crystal & symmetry & functional & remark & ω$_{max}$(Γ) [cm⁻¹] \\
\hline
NiNb$_{4}$As & P4/mcc & DFT-PBEsol & without LO-TO splitting & 324 \\
SnFeMn$_{2}$ & F$\bar{4}$3m & DFT-PBEsol & doubtful; without LO-TO splitting & 266 \\